MS0 predicts that Sr4RuN4 in C2/c has a density of states N(E) averaged over approximately EF ± 0.4 eV of 0.371 states/eV per atom. TM predicts that Cd₂Fe₉Zn in Cmmm, No. 65 (remark: doubtful: the run may have ended in a false, metastable or unconverged electronic or spin state) has a density of states N(E) averaged over approximately EF ± 0.4 eV of 1.336 states/eV per atom, a spin polarization P close to the Fermi level of -27.22 % and a maximum local spin moment of 2.407 μ_B. DFT (PBEsol) predicts that AgBa₂CCo in P4/mmm, No. 123 has a density of states N(E) averaged over approximately EF ± 0.4 eV of 0.689 states/eV per atom and a highest Γ-point phonon frequency of the simulation cell of 780.1 1/cm. HSE06 hybrid DFT gives HfIn₃N₄ in Pm3̄m, No. 221 a density of states N(E) averaged over approximately EF ± 0.4 eV of 0.234 states/eV per atom, a highest Γ-point phonon frequency of the simulation cell of 490.2 1/cm and a mixing energy relative to HfN and InN in the Fm3̄m structure of 166.6 meV atom⁻¹. r²SCAN-L gives AsGa₆N₂P₃ in P3m1, No. 156 (under biaxial strain of +3% in the (0001) plane) a density of states N(E) averaged over approximately EF ± 0.4 eV of 0.054 states/eV per atom, a strain energy Es of 18.54 meV atom⁻¹ and an avg. in-plane stress (+ = tension) of 5.256 GPa. rev-vdW-DF2 predicts that C₂GeSi in Ama2, No. 40 has a density of states N(E) averaged over approximately EF ± 0.4 eV of 0.275 states/eV per atom. DFT (PBEsol) predicts that MoTa₄W in Cmmm, No. 65 has a density of states N(E) averaged over approximately EF ± 0.4 eV of 0.927 states/eV per atom, a Hill-averaged shear modulus GH of 73.62 GPa, an E_Hill of 199.9 GPa, a highest Γ-point phonon frequency of the simulation cell of 221.4 1/cm, a mixing energy relative to Ta₅W and Mo₅W in the Cmmm structure of -32.80 meV atom⁻¹ and a νH of 0.357. vdW-DF-cx gives MoP₃V₂ in R32, No. 155 a density of states N(E) averaged over approximately EF ± 0.4 eV of 0.503 states/eV per atom. r2SCAN meta-GGA gives Fe₃Ni₂ in I4/mmm, No. 139 a density of states N(E) averaged over approximately EF ± 0.4 eV of 0.675 states/eV per atom, a spin polarization P close to the Fermi level of -59.16 %, a highest Γ-point phonon frequency of the simulation cell of 328.1 1/cm and a maximum local spin moment of 2.963 μ_B. Experimentally, Fe0.6Ni0.4 (alloy, Fm-3m) has an ordered moment of 2.44 μB (polycrystal, for Fe, 298 K, disordered, neutron scattering). MS-B86bl gives Al₄Co₃Sc in Im3̄m, No. 229 a density of states N(E) averaged over approximately EF ± 0.4 eV of 0.688 states/eV per atom, a spin polarization P close to the Fermi level of 13.38 % and a maximum local spin moment of 0.643 μ_B. HSE06 hybrid DFT gives Ca2La2Zn in Cmcm a density of states N(E) averaged over approximately EF ± 0.4 eV of 0.916 states/eV per atom, a highest Γ-point phonon frequency of the simulation cell of 170.2 1/cm and a mixing energy relative to Ca₄Zn and La₄Zn in the I4/mmm structure of 44.46 meV atom⁻¹. HSE06 hybrid DFT gives AgAl₂CuMg₂ in C2/m, No. 12 a density of states N(E) averaged over approximately EF ± 0.4 eV of 0.222 states/eV per atom, a highest Γ-point phonon frequency of the simulation cell of 411.6 1/cm and a mixing energy relative to MgCuAl and MgAgAl in the Imma structure of 6.574 meV atom⁻¹. HSE06 hybrid DFT predicts that NiPt₅ in Amm2, No. 38 has a density of states N(E) averaged over approximately EF ± 0.4 eV of 0.645 states/eV per atom, a spin polarization P close to the Fermi level of -40.49 % and a maximum local spin moment of 1.473 μ_B. HSEsol+SOC predicts that AgSnY in P6̄m2, No. 187 has a density of states N(E) averaged over approximately EF ± 0.4 eV of 0.229 states/eV per atom. DFT (PBEsol) predicts that Pd3FeAg2 in P4/mmm (remark: doubtful: it relaxed to a cell whose proportions differ from the given one's by over 8%) has a density of states N(E) averaged over approximately EF ± 0.4 eV of 0.636 states/eV per atom, a spin polarization P close to the Fermi level of -40.88 % and a maximum local spin moment of 3.073 μ_B. r2SCAN meta-GGA predicts that La4Ga2Al4SnGe in Imm2 has a density of states N(E) averaged over approximately EF ± 0.4 eV of 0.422 states/eV per atom and a highest Γ-point phonon frequency of the simulation cell of 359.2 1/cm.